Calculated properties

HSE06 run on Bi2Al4O9 (space group Pbam), Ti substituting for Bi, 1 in 4 finished: substitution energy E_sub = -3.49 eV
r²SCAN run on NiAs-type TiSe, Ti-site Ru (Ru_Ti), 1/18 substitution finished: substitution energy E_sub = 2.56 eV
r²SCAN run on HfMn4Al (space group F-43m, cubic), Mn-site Zn (Zn_Mn), 1/16 substitution (remark: doubtful: the cells may be in different spin or electronic states, so their differences needn't come from the stated change) finished: substitution energy E_sub = -1.41 eV
PET-OMat-S (machine-learned potential) run on Nb7Pt (space group R-3m, rhombohedral), Pt-site Pd (Pd_Pt), 1/4 substitution finished: substitution energy E_sub = 0.84 eV
PBEsol run on Ti4W4C5 (space group R3m), Zr substituting for Ti (3-fold site), 1 in 8 finished: substitution energy E_sub = 0.31 eV
MACE-MPA-0 (machine-learned potential) run on LaPd2SbP (space group Cmme, orthorhombic), Pd-site Li (Li_Pd) (5-fold site), 1/12 substitution finished: substitution energy E_sub = 0.35 eV
r²SCAN run on Ga3AlSeTe5 (space group Cm, monoclinic), Te-site As (As_Te) (site 2 of 5), 1/15 substitution finished: substitution energy E_sub = 0.67 eV
HSE06 run on SiN2 (space group Pa-3, cubic), Si-site Ge (Ge_Si), 1/8 substitution finished: substitution energy E_sub = 2.74 eV
PBEsol run on D022 VAl3, vanadium-site Ga (Ga_V), 1/9 substitution finished: substitution energy E_sub = 2.33 eV
HSE06 run on PtAg5 (space group P-6m2, hexagonal), Ag-site Cu (Cu_Ag) (site 2 of 3), 1/20 substitution finished: substitution energy E_sub = 0.21 eV
HSE06 run on Co3ZnGa2 (space group P4/mmm), Al substituting for Co (next to 8 Ga), 1 in 12 (remark: doubtful: it includes the strain energy of another functional's geometry) finished: substitution energy E_sub = -1.33 eV
r²SCAN run on Co3Si (space group P63/mmc), Ag substituting for Si, 1 in 6 finished: substitution energy E_sub = 0.81 eV
r²SCAN+SOC run on ScHf2Zn9 (space group C2/m, monoclinic), Zn-site Ga (Ga_Zn) (site 2 of 3), 1/27 substitution (remark: doubtful: it includes the strain energy of another functional's geometry) finished: substitution energy E_sub = -0.09 eV
HSE06 run on WMoSi2 (space group P4mm), Ta substituting for Mo, 1 in 8 (remark: doubtful: it includes the strain energy of another functional's geometry) finished: substitution energy E_sub = 0.07 eV
vdW-DF3-opt1 run on LaPd5P (space group P4/mmm, tetragonal), P-site Se (Se_P), 1/4 substitution finished: substitution energy E_sub = 1.07 eV
r²SCAN+D3(BJ) run on Ba2NH (space group R3m), O substituting for N, 1 in 7 (remark: doubtful: it includes the strain energy of another functional's geometry) finished: substitution energy E_sub = -3.43 eV